DFT results

crystal & system & functional & remark & ion-clamped dielectric constant in the a direction & clamped-ion permittivity along the b axis & ε_∞ along c \\
\hline
SrTiO3 (perovskite, 8 f.u. cell, 4 Pb in place of Sr) & one quasi-random cell, stress-free, space group P42mc, pseudocubic axes a ≤ b ≤ c & PBEsol on r2SCAN+rVV10 geometries & this method missed its lab check & 6.78 & 6.78 & 6.29 \\
anatase polymorph of TiO2 with substitution of 1 Ti by Bi and 1 O by F in every 16 formula units & lowest arrangement found, stress-free, space group P1, the ideal anatase cell's axes a ≤ b & PBEsol on r2SCAN+rVV10 geometries & this method missed its lab check; functionals give different space groups & 6.45 & 6.76 & 6.21 \\
Ruddlesden-Popper Ca4Ti3O10 & (001) film at 0% biaxial strain, space group P21/c, the ideal Ruddlesden-Popper cell's axes a ≤ b & PBEsol on r2SCAN+rVV10 geometries & this method missed its lab check; the Ruddlesden-Popper cell can't hold tilts that may lower it & 5.72 & 5.72 & 5.51 \\
TiO2 in the rutile structure with Ti partially replaced by Be and Sb (1 and 2, respectively, in 16 formula units) & lowest arrangement found, stress-free, space group P1, the ideal rutile cell's axes a ≤ b & LDA & the same calculation in PBEsol on the r2SCAN+rVV10 structure missed its lab check; the rutile cell is partly reconstructed; the rutile cell can't hold a distortion that may lower it & 6.33 & 6.32 & 7.44 \\
Zn-doped anatase TiO2 (1 Zn substituting for Ti and 1 interstitial Zn per 16 formula units) & lowest arrangement found, stress-free, space group Pmm2, the ideal anatase cell's axes a ≤ b & PBEsol on r2SCAN+rVV10 geometries & this method missed its lab check; functionals give different space groups & 6.73 & 6.53 & 6.07 \\
TiO2 in the rutile structure with Ti partially replaced by Gd and Ta (1 and 1, respectively, in 16 formula units) & lowest arrangement found, stress-free, space group Cm, the ideal rutile cell's axes a ≤ b & PBEsol on r2SCAN+rVV10 geometries & this method missed its lab check; the rutile cell can't hold a distortion that may lower it & 6.97 & 6.97 & 8.09 \\
superlattice of alternating (001) layers of perovskite SrZrO3 and BaZrO3 & 1 and 1 cation planes in turn, stress-free, space group P21/m, pseudocubic axes a ≤ b & PBEsol & the same calculation in PBEsol on the r2SCAN+rVV10 structure missed its lab check & 4.79 & 4.83 & 4.81 \\
MgO (rock salt) with 4 of Mg substituted by Y plus 2 Mg-site vacancies in 16 formula units & lowest arrangement found, stress-free, space group C2, pseudocubic axes a ≤ b ≤ c & PBEsol & the same calculation in PBEsol on the r2SCAN+rVV10 structure missed its lab check & 3.60 & 3.63 & 3.63 \\
perovskite SrZrO3 with 1 substitutional Sr_Zr and 1 V_O in 8 formula units & lowest arrangement found, stress-free, space group P1, pseudocubic axes a ≤ b ≤ c & LDA & the same calculation in PBEsol on the r2SCAN+rVV10 structure missed its lab check & 4.49 & 4.49 & 4.45 \\
TiO2 (anatase, 16 f.u.) with Ti partially replaced by 1 In and 1 P & lowest arrangement found, stress-free, space group Pm, the ideal anatase cell's axes a ≤ b & LDA & the same calculation in PBEsol on the r2SCAN+rVV10 structure missed its lab check & 6.57 & 6.15 & 5.69 \\
perovskite SrZrO3 with 1 substitutional W_Zr and 1 V_Sr in 8 formula units & lowest arrangement found, stress-free, space group P1, pseudocubic axes a ≤ b ≤ c & PBEsol & the same calculation in PBEsol on the r2SCAN+rVV10 structure missed its lab check & 4.78 & 4.76 & 4.84 \\